First-principles data

GGA-PBEsol run on Y3IrO (space group Cmcm), (100) surface, 7.3 Å film finished: density of states within about 0.2 eV of the Fermi level = 0.678 states/eV per atom
r²SCAN run on Zr3NO (space group R-3), neutral vacant nitrogen site (Va_N), relative to the pure elements, supercell of 30 atoms finished: formation energy = 3.69 eV